Simulation summary

crystal & space group & case & method & result \\
\hline
Ni$_5$Pd & C2/m & (100) face, 18.6 Å thick & DFT-PBE & surface energy 2.00 J/m² \\
TaRuO$_4$ & Cmmm & - & DFT-PBEsol & lattice constant a 6.484 Å; lattice constant b 6.596 Å; lattice constant c 3.111 Å; density 8.637 g/cm³; mean distance to the nearest neighbour 1.997 Å; mean distance from Ta to its 6 nearest neighbours 2.003 Å \\
SnAgNi$_2$ & Fm$\bar{3}$m & (110) face, 8.6 Å thick & DFT-PBEsol & density of states within about 0.2 eV of the Fermi level 0.632 states/eV per atom \\
Janus PtSSe & P3m1 & two-dimensional structure, 2-layer stack & optB88-vdW & cleavage energy 0.50 J/m² \\